Formula & Space group & Case & Functional & Remark & Energy of formation [eV] \\
\hline
rhombohedral InAl₆P₄As₃ & R3m & neutral antisite In on the Al sublattice (site 3 of 6), 42-atom cell, from the pure elements & r2SCAN meta-GGA & - & 0.60 \\
W2Ag2CuAl3 & P4mm & neutral Cu-on-W antisite (next to 4 Ag and 8 Al), 32-atom cell, from the pure elements & DFT-LDA & doubtful: it includes the strain energy of another functional's geometry & -0.81 \\